PET-MAD-S 1.6 (machine-learned potential) run on HfSnS2Te2 (space group Imma, no. 74), -2.4% biaxial strain in the (001) plane finished: strain energy per atom = 7.076 meV per atom, average in-plane stress (tensile positive) = -1.803 GPa
DFT-PBEsol run on rhombohedral aluminum carbide finished: elastic modulus C33 = 371.2 GPa, elastic modulus C44 = 105.2 GPa, Poisson's ratio (Hill) = 0.220, polycrystalline P-wave velocity = 10.34 km s⁻¹, transverse elastic wave velocity in the polycrystal = 6.199 km s⁻¹, Debye temperature from elastic constants = 904.9 K
PET-OMat-S+D3(BJ) (machine-learned potential) run on In2B2Al3P7 (space group R3m, no. 160) finished: volume = 19 Å3/atom
r2SCANh run on strontium titanium oxide (SrTi3O7) (space group P21/m, no. 11), -2% uniaxial strain along [100] finished: theoretical E_gap = 3.7 eV
DFT-HSE06 run on Ba-Mg-La-Cu compound BaMg2LaCu (space group P4/mmm, no. 123) finished: DOS within ~0.2 eV of EF = 0.527 states/eV per atom
DFT-HSE06 run on strontium titanium oxide (Sr2Ti2O5) (space group Pmmm, no. 47) finished: theoretical E_gap = 0.0 eV
mBEEF run on nickel cobalt silicide (NiCoSi) (space group P4/nmm, no. 129) finished: DOS within ~0.2 eV of EF = 0.626 states/eV per atom, spin polarization near EF = -59.99 %, largest on-site spin moment = 0.837 μB
sX-LDA run on lead tantalum niobium oxide (PbTaNbO6) (space group P-1, no. 2), P-1 order with 33% unlike pairs (remark: doubtful: it includes the strain energy of another functional's geometry) finished: configurational energy (Cm ordering taken as zero) = -0.015 meV per atom